{"compound": "the reaction cyclo[CCCH2CH2CH(O)CH]* → CCH2CH2CH(O)CHC* on W(110)", "method": "RPBE//rev-vdW-DF2", "remark": "not checked against measurements", "reaction energy with each species adsorbed separately [eV]": -0.26}
{"compound": "sapphire (alumina)", "system": "point defect Cu(Al), charge -1, spin 1/2, about C1 symmetry, nucleus: Cu with 6 O at 1.92 to 2.16 Å, part of the defect and with the most spin", "method": "PBEsol on HSE06 geometries", "remark": "not checked against measurements", "e²Qq/h for ⁶³Cu [MHz]": -113}
{"compound": "an adlayer of NO on Si-terminated NiSi2(111)", "system": "1.15 nm² cell", "method": "rev-vdW-DF2", "remark": "not checked against measurements; the surface itself rearranges; at best metastable in rev-vdW-DF2", "average binding energy per adsorbate at 7.8 per nm², with negative meaning bound [eV]": -2.07, "average binding energy per adsorbate at 8.7 per nm², with negative meaning bound [eV]": -2.06}
{"compound": "tantalum nitride", "space_group": "No. 189", "method": "rev-vdW-DF2", "highest phonon wavenumber, LO-TO splitting not included [1/cm]": 696, "zero-point vibrational energy (ZPVE) [eV/atom]": 0.073, "vibrational contribution to the molar entropy at 298 K, per mole of formula units [J/(mol K)]": 37.1}
{"compound": "gaseous TaCl3⁻", "system": "anion of: tantalum trichloride", "method": "ωB97M-V//ωB97X-D3(BJ)", "remark": "a ground state's spin is unsure", "lowest-energy spin multiplicity": 4}
{"compound": "am-InGaZnO4", "system": "Ga atom (bonded to 4 O; 2.30 Å from the defect) at an O vacancy holding two H (charge +2; as one H on metal and a hydroxyl; the missing O was bonded to 3 In; nearest metals In at 2.0 Å, In at 2.1 Å, In at 2.3 Å, Zn at 3.1 Å and In at 3.2 Å)", "method": "DFT-r2SCAN", "remark": "such values missed their lab check; a learned potential made the glass", "⁷¹Ga quadrupolar coupling constant C_Q [MHz]": 16.4, "quadrupolar asymmetry parameter η_Q": 0.87}
{"compound": "Cu(111) (clean surface)", "system": "reaction Hf(NEtMe)4 → C12H31HfN4* + H* (by C-H scission; Hf(NEtMe)4 = tetrakis(ethylmethylamido)hafnium) at a full inhibitor layer of pyridine (bound by pyridine → C5H4N* + ½ H2; 4.7 per nm²), surface cell area 1.48 nm²", "method": "r2SCAN+rVV10", "remark": "not checked against measurements; the inhibitors move aside, over an unknown barrier", "energy change of reaction from isolated reactants to adsorbed products [eV]": 1.56}
{"compound": "Si(001)–Si3N4 interface", "system": "Si atom (bonded to 4 N at 1.66 to 1.78 Å; 3.4 Å into the amorphous Si3N4 from the interface) in a stack", "method": "r2SCAN ΔSCF on HSE06 geometries", "remark": "atoms' shifts narrowly missed their lab check; one small model of the interface; the frozen core made Si's shifts 12% too large in test molecules; includes this model's interface dipole", "Si 2p core-electron binding energy shift (ΔCEBE), with the average inside the silicon set to zero [eV]": 2.20}
{"compound": "F_O defect in a-In-Ga-Zn-O with a cation ratio of In:Ga:Zn = 1:3:6", "system": "on the oxygen site formerly bound to gallium at 1.85 Å, zinc at 1.96 and 2.05 Å and indium at 2.63 Å", "method": "HISS", "remark": "a learned potential made the glass; not checked against measurements; one site in one model", "(−1/+1) defect level below the bottom of the conduction band [eV]": -0.19}
{"compound": "bare (100) face of TiN", "system": "C atom (bonded to H and 2 C, and to Ti of the surface; one of 2 alike) of intact adsorbed thiophene, adsorbed at an areal density of 0.86/nm²", "method": "r2SCAN ΔSCF on r2SCAN+rVV10 geometries", "remark": "its lab check passed, but had no case like this", "BE(C 1s) relative to the Fermi edge with single-line experimental calibration [eV]": 284.61}
{"compound": "CsCl-type NiAl with a Σ13 (510)[001] symmetric tilt grain boundary", "method": "DFT-r2SCAN", "maximum interstitial hole radius (hole center to nearest nucleus) [angstrom]": 2.19}
{"compound": "bare β-Si3N4(0001)", "system": "band of the C-H stretch of CH3 bonded to N (the highest in wavenumber of 3 such; one mode per cell) at the reacting site after the step Hf(NEtMe)4 → Hf(NEtMe)3* + NEtMe*, 1.5 nm² cell", "method": "DFT-PBEsol", "remark": "the product may have lower forms", "avg. bond length (stretching bonds) [angstrom]": 1.102}
{"compound": "reaction Mo((CH3)3CN)2* + O* → Mo(CH3C(CH2)(CH3)N)((CH3)3CN)* + OH* on Mo(110)", "method": "harmonic transition-state theory on RPBE//rev-vdW-DF2", "remark": "a ligand is bound by another atom than usual", "log10 of the forward reaction rate per site in s⁻¹ at unit coverages and 200 °C": -2.0, "log10 of the forward reaction rate per site in s⁻¹ at unit coverages and 300 °C": 0.6, "log10 of the forward reaction rate per site in s⁻¹ at unit coverages and 400 °C": 2.4, "common logarithm of the rate constant of the back reaction in s⁻¹ per site, at 300 °C and unit coverages": 5.9}
{"compound": "Si0.75Ge0.25(001)-2×1 with Cl surface coverage, in-plane lattice constant fixed to that of Si (ε = −1.0%)", "system": "reaction SiCl2(g) + Cl* → SiCl3* (insertion in a surface bond) at a surface Si atom, 2.36 nm² supercell", "method": "transition-state theory on ωB97M-V//r2SCAN+rVV10", "remark": "not checked against measurements; one random arrangement of the alloy", "log10 of the rate constant in s⁻¹ from the adsorbed state at 800 °C": 9.2}
{"compound": "diamond cubic silicon", "system": "point defect Pb(Si), zero net charge", "method": "DFT-PBEsol", "isotropic on-site force constant of Pb [eV/Å²]": 10.9}
{"compound": "an interstitial O2 molecule in amorphous In-Zn oxide (In:Zn = 2:1)", "system": "at a site beside a void where it rests at charge 0 as a triplet O2 molecule, with O bonded to no metal, and O bonded to no metal, Fermi level at the conduction band minimum, against O2 gas", "method": "DFT-r2SCAN", "remark": "a learned potential made the glass; not checked against measurements, and a related check on crystals missed; without dispersion; one site in one model", "charged-state formation energy (q = 0) [eV]": 0.17, "charged-state formation energy (q = -1) [eV]": -0.29}
{"compound": "C14 SrMg2", "space_group": "P63/mmc", "system": "r2SCAN structure", "method": "LAK", "ballistic conductance per unit area across the (0001) plane [×10¹⁵ S/m²]": 0.316, "ballistic conductance per unit area across the (10-10) plane [×10¹⁵ S/m²]": 0.354, "ballistic conductance per unit area across the (11-20) plane [×10¹⁵ S/m²]": 0.370, "ballistic conductance per unit area across the (10-11) plane [×10¹⁵ S/m²]": 0.365}
{"compound": "amorphous Ga-Zn oxide (Ga:Zn = 5:1)", "system": "Ga atom (bonded to 5 O at 1.88 to 2.11 Å), defect-free, quenched sample 1", "method": "r2SCAN with semicore states", "remark": "such values missed their lab check; a learned potential made the glass", "⁷¹Ga quadrupolar coupling constant C_Q [MHz]": -11.9}
{"compound": "a free-standing (111) film of 5 cation layers cut from monoclinic (P21/c) HfO2", "system": "with 4 × (O added as a peroxide) on each face per 49 Å² cell", "method": "r2SCAN+rVV10", "remark": "not checked against measurements; the k-mesh can miss a band edge", "average ionization potential of the two surfaces [eV]": 7.25, "EA (average of both surfaces) [eV]": 4.14, "calculated band gap E_g (counting any surface states) [eV]": 3.11}
{"compound": "Mn at the (10-12)[1-210] symmetric tilt grain boundary in hcp Ru", "system": "1.46 solute atoms per nm²", "method": "DFT-PBEsol", "remark": "the same calculation in r2SCAN missed its lab check", "E_seg at the most stable site (reference: most stable site in bulk Ru, negative = bound) [eV]": -0.53}
{"compound": "subsurface O interstitial in CoSi(100) (Co/Si termination)", "system": "1.3 O nm⁻², minimum-energy site for 2.15 Å ≤ depth ≤ 4.3 Å", "method": "RPBE on rescaled rev-vdW-DF2 geometries", "remark": "the same calculation in rev-vdW-DF2 missed its lab check on pure metals", "ΔE relative to on-surface O [eV]": 3.55}
{"compound": "Si dangling bond backed by two C and one N near the nitrided SiO2/4H-SiC(11-20) interface", "system": "0.6 Å into the 4H-SiC from interface 1, total charge 0, reaction: Si• + HCl → Si-Cl + H", "method": "DFT-r2SCAN", "remark": "one path at one site in one model; not checked against measurements", "E_TS − E(DB⁰) − E(HCl, gas) [eV]": 0.78, "ΔE(∞), reactants and products each at infinite separation [eV]": 0.07}
{"compound": "osmium", "space_group": "No. 194", "system": "silver on an osmium site at an I2-type (0001) stacking fault", "method": "DFT-r2SCAN", "remark": "not checked against measurements; the reference site may not be converged", "E_seg at the site nearest the fault plane, negative for binding [eV]": -0.794}
{"compound": "Cl on O's site in amorphous In-Ga-Zn oxide (In:Ga:Zn = 1:4:1)", "system": "at an O site originally bonded to Zn at 1.96 Å, Zn at 1.98 Å, Ga at 2.02 Å, In at 2.17 Å, Fermi level at the conduction band minimum, against ½Cl2 and ½O2", "method": "DFT-r2SCAN", "remark": "a learned potential made the glass; not checked against measurements; one site in one model; in a larger cell the conduction band may take its electrons", "charged-state formation energy (q = -1) [eV]": 3.67}
{"compound": "bare C54-TiSi2(001)", "system": "reaction MoO2(acac)2 → MoO(acac)2* + O* (with further changes of bonds; MoO2(acac)2 = bis(acetylacetonato)dioxomolybdenum), 1.57 nm² cell", "method": "optB88-vdW//r2SCAN+rVV10", "remark": "r2SCAN+rVV10 missed its lab check on barriers; a higher saddle may lie on the way; its electronic state is in doubt; other bonds change too; the slab has a lower form", "transition-state level, with the zero of energy at the separated reactants [eV]": -5.49, "max ΔE‡ from a minimum on the path [eV]": 0.05}
{"compound": "the reaction Al(C2H5)F* → Al(C2H5)* + F* on Al-terminated Al3Ti(110)", "method": "harmonic transition-state theory on RPBE//rev-vdW-DF2", "log10 k_f(200 °C) in s⁻¹": 7.9, "log10 k_f(300 °C) in s⁻¹": 8.8, "log10 k_f(400 °C) in s⁻¹": 9.5, "common logarithm of the rate constant of the back reaction in s⁻¹ per site, at 300 °C and unit coverages": 11.5}
{"compound": "Cr single atom on pristine 1H-phase TaS2 monolayer, free-standing", "method": "RPBE on rev-vdW-DF2 geometries", "remark": "the same calculation in r2SCAN+rVV10 missed its lab check", "binding energy at the global-minimum site with respect to the free atom, positive if bound [eV]": 2.88, "energy at the top of the pass-through barrier, relative to the atom far from the sheet [eV]": 0.27}
{"compound": "a single O adatom on Ta(110)", "method": "r2SCAN+rVV10", "remark": "not checked against measurements", "energy change on adsorbing an isolated atom on the surface (negative if bound) [eV]": -8.291}
{"compound": "hydrogen atom occupying an interstitial hole at the (101) twin grain boundary in MnP-type NiSi", "system": "1.01 nm² per solute atom", "method": "RPBE", "remark": "not checked against measurements", "segregation energy at the most stable site, relative to an interstitial site in bulk NiSi (negative = favourable) [eV]": -0.68}
{"compound": "Li/P co-substituted wurtzite AlN with cation-site fractions of 8.33% Li and 8.33% P", "system": "cell and ions relaxed to zero stress, single Al40Li4P4N48 SQS cell", "method": "r2SCAN+rVV10", "longitudinal bulk acoustic wave velocity along the c axis, open circuit [km/s]": 9.89}
{"compound": "amorphous mixed oxide of indium, gallium and zinc in the atomic proportions 1:1:4", "system": "Zn atom (bonded to 5 O; 3.29 Å from the defect) at an O vacancy (charge 0; the missing O was bonded to 1 In, 1 Ga and 2 Zn; nearest metals Ga at 1.6 Å, Zn at 1.7 Å, In at 2.4 Å, Zn at 2.6 Å and Zn at 3.3 Å)", "method": "DFT-r2SCAN", "remark": "not checked against measurements; a learned potential made the glass; with the core hole its sign may differ", "initial-state contribution to the Zn 1s binding energy shift from the average over Zn atoms in the defect-free film [eV]": -0.02, "initial-state Zn 1s core-level shift (CLS) from the same atom's binding energy in the pristine structure [eV]": 0.10}
{"compound": "the gas-phase dissociation ZrClBr2⁻ → ZrBr2 + Cl⁻", "method": "ωB97M-V//ωB97X-D3(BJ)", "remark": "not checked against measurements; a ground state's spin is unsure", "fragmentation energy at 0 K [eV]": 3.15}